Calculated properties

## PtNiSi2 (Pmc21), (010) surface, 5.9 Å film
GGA-PBEsol results
vacuum work function: 4.72 eV

## orthorhombic HfZrPdPtSi2 (Pmc21, No. 26)
GGA-PBEsol results
formation enthalpy: -1.14 eV atom⁻¹

## β-GaTe, freestanding sheet, 3 layers
PBE+D3(BJ) results
average nearest-neighbor distance ⟨d_NN⟩: 2.564 angstrom
vertical height h between the lowest and highest atoms: 21.74 angstrom
mean interlayer spacing ⟨d⟩: 8.361 angstrom

## rhombohedral ordered AlTe0.5Se0.5 (R3m, No. 160), freestanding sheet, 3 layers
PBE+SOC results
calculated minimum direct band gap: 1.342 eV

## monoclinic ordered In0.8Ga0.2P0.4Sb0.6 (Cm, No. 8)
r2SCAN+rVV10 results
calculated E_gap: 0.24 eV

## tetragonal FeCo4 intermetallic (I4/mmm, No. 139)
GGA-PBEsol results
transverse acoustic velocity v_T in polycrystalline form: 3.303 km s⁻¹
elastic-constant Debye temperature T_D: 501.2 K

## PdBiSb (P-1), (100) surface, 8.0 Å film
GGA-PBE results
vacuum work function: 4.45 eV

## monoclinic Si2GeN4 (P21/m, No. 11)
SevenNet-l3i5 (machine-learned potential) results
formation enthalpy: -0.77 eV atom⁻¹

## ullmannite-type PdSbS
GGA-PBEsol results
remark: doubtful: it includes the strain energy of another functional's geometry
formation enthalpy: -0.45 eV atom⁻¹

## trigonal yttrium scandium nitride (YSc2N3) (P-3m1, No. 164)
rev-vdW-DF2 results
mean density of states in a window of roughly ±0.4 eV centred on E_F: 0.037 states/eV per atom

## tetragonal yttrium chromium oxide (YCrO4) (I41/a, No. 88), (001)-oriented surface, 8.4 Å film
GGA-PBEsol results
average nearest-neighbor distance ⟨d_NN⟩: 1.795 angstrom
slab thickness between the outermost nuclei: 7.371 angstrom
minimum distance between any two atoms: 1.669 angstrom

## CrSiTe3, Si_Cr^0 in a sheet, 30-atom cell, from the pure elements
r²SCAN results
E_f: 1.78 eV

## B20 CoGe (P213, No. 198), (001)-oriented surface, 7.0 Å film
GGA-PBE results
vacuum work function: 4.49 eV

## trigonal In3P2As (P-3m1, No. 164), Si_P, 1 in 8
PET-OMAD-S (machine-learned potential) results
energy of substitution: 0.99 eV

## marcasite-type OsP2 (Pnnm)
GGA-PBEsol results
K_0: 228 GPa

## sodium chloride (NaCl), Va_Na^0, 32-atom cell, Na-rich
GGA-PBE results
remark: doubtful: it includes the strain energy of another functional's geometry
E_f: 4.95 eV

## monoclinic ordered Mg0.75Zn0.25O (Pm, No. 6)
GGA-PBEsol results
a: 5.106 angstrom
b-axis lattice constant: 3.282 angstrom
c: 5.659 angstrom
ρ: 3.542 g/cm3
average nearest-neighbor distance ⟨d_NN⟩: 1.970 angstrom
average nearest-neighbor distance around Zn (CN = 4): 1.986 angstrom

## TaGe2 (P3212), neutral Ta vacancy, 27-atom cell, Ta-rich
GGA-PBEsol results
E_f: 2.36 eV

## MnNi2Si, (110) film, about 8 Å thick
GGA-PBE results
a: 4.027 angstrom
b-axis lattice constant: 5.696 angstrom
average nearest-neighbor distance ⟨d_NN⟩: 2.418 angstrom
vertical height h between the lowest and highest atoms: 6.476 angstrom

## tetragonal RbAu4In2 intermetallic (I4/mcm, No. 140), (101)-oriented surface, 12.1 Å film
GGA-PBEsol results
remark: doubtful
mean density of states in a window of roughly ±0.2 eV centred on E_F: 0.315 states/eV per atom

## diamond (C), (111)-oriented surface, 10.3 Å film, hydrogen-capped
HSE results
calculated E_gap: 3.38 eV
observed: C (diamond, Fd-3m): band gap = 5.47 eV (undoped)

## monoclinic ordered Ga0.5Al0.5N (Cm, No. 8), (010)-oriented surface, 7.9 Å film
GGA-PBE results
calculated E_gap: 2.10 eV

## rhombohedral ZnSiN2 (R3m, No. 160)
PET-MAD-S 1.6 (machine-learned potential) results
V/N: 10.4 A^3/atom

## Mo2GaC MAX phase, Va_Ga^0, 32-atom cell, from the pure elements
DFT-LDA results
remark: doubtful: it includes the strain energy of another functional's geometry
E_f: 2.42 eV